{"formula": "monoclinic TiCr2HfN2", "sg": "Pm", "case": "[100], [010] shear strain component = +2.25%", "xc": "GGA-PBEsol", "N(E) within ~0.2 eV of EF [states/eV per atom]": 0.685, "spin polarisation near the Fermi level [%]": -10.62, "maximum site-projected spin moment [μB]": 0.648, "ΔE vs. the undeformed cell [meV atom⁻¹]": 2.271, "shear stress τ [GPa]": 2.885}
{"formula": "tetragonal Cd2Co2Ir2ZrHf", "sg": "P-4m2", "case": "lattice parameters set to HfZrIr2Co2In2 values", "xc": "r²SCAN", "N(E) within ~0.2 eV of EF [states/eV per atom]": 0.346, "Voigt–Reuss–Hill shear modulus [GPa]": 64.24, "E_Hill [GPa]": 170.1, "C11 [GPa]": 261.6, "C12 [GPa]": 85.41, "C13 [GPa]": 135.4}
{"formula": "TiAl4", "sg": "I4/m", "xc": "r2SCAN+D3(BJ)-ATM+SOC", "N(E) within ~0.2 eV of EF [states/eV per atom]": 0.600}
{"formula": "trigonal Mo4V2Ta3", "sg": "P-3m1", "xc": "r²SCAN", "remark": "doubtful", "N(E) within ~0.2 eV of EF [states/eV per atom]": 0.809}
{"formula": "hexagonal TiSe2", "sg": "P63mc", "xc": "LDA", "N(E) within ~0.2 eV of EF [states/eV per atom]": 0.359}
{"formula": "tetragonal Al3CoCu2", "sg": "P4/mmm", "xc": "GGA-PBEsol", "N(E) within ~0.2 eV of EF [states/eV per atom]": 0.336, "spin polarisation near the Fermi level [%]": -16.70, "maximum site-projected spin moment [μB]": 0.474}
{"formula": "rhombohedral ordered Cd0.5Zn2.5Ga2", "sg": "R-3m", "xc": "HSE12s", "N(E) within ~0.2 eV of EF [states/eV per atom]": 0.231}
{"formula": "Mn2Al", "sg": "I4/mmm", "case": "-0.5% biaxial strain in the (110) plane", "xc": "GGA-PBEsol", "N(E) within ~0.2 eV of EF [states/eV per atom]": 0.864, "average Fermi velocity [10⁵ m/s]": 2.241, "ΔE vs. the undeformed cell [meV atom⁻¹]": 0.801, "mean in-plane stress σ∥ (positive = tensile) [GPa]": -2.316}
{"formula": "tetragonal Ga6IrBa", "sg": "P4/mmm", "xc": "GGA-PBEsol", "N(E) within ~0.2 eV of EF [states/eV per atom]": 0.368}
{"formula": "tetragonal CuSiP2", "sg": "I-42d", "case": "uniaxial strain ∥ [100]: -2.4%", "xc": "LDA", "N(E) within ~0.2 eV of EF [states/eV per atom]": 0.520}
{"formula": "CoCuAl3", "sg": "I4mm", "xc": "r²SCAN", "remark": "doubtful: a missing or small moment may come from starting with too little spin, or none", "N(E) within ~0.2 eV of EF [states/eV per atom]": 0.396}
{"formula": "cubic Ti3GeO", "sg": "Pm-3m", "xc": "MS-B86bl", "N(E) within ~0.2 eV of EF [states/eV per atom]": 0.780, "spin polarisation near the Fermi level [%]": -17.97, "maximum site-projected spin moment [μB]": 0.721}
{"formula": "tetragonal Ga2AuTa", "sg": "P4/mmm", "xc": "r²SCAN", "N(E) within ~0.2 eV of EF [states/eV per atom]": 0.295, "average Fermi velocity [10⁵ m/s]": 5.988, "Voigt–Reuss–Hill shear modulus [GPa]": 46.38, "E_Hill [GPa]": 126.8, "C11 [GPa]": 207.8, "C12 [GPa]": 160.2}
{"formula": "monoclinic Co2Fe5", "sg": "C2/m", "xc": "PBEsol+SOC", "N(E) within ~0.2 eV of EF [states/eV per atom]": 0.708, "maximum site-projected spin moment [μB]": 2.532, "largest orbital moment magnitude on any atom [μB]": 0.076}
{"formula": "tetragonal Al3Co2Nb", "sg": "P4/mmm", "xc": "mBEEF", "N(E) within ~0.2 eV of EF [states/eV per atom]": 0.495}
{"formula": "Cr2HgN", "sg": "Pmmn", "case": "on the lattice of Cr2AuN", "xc": "GGA-PBEsol", "remark": "doubtful", "N(E) within ~0.2 eV of EF [states/eV per atom]": 0.651, "spin polarisation near the Fermi level [%]": -1.51, "maximum site-projected spin moment [μB]": 0.920}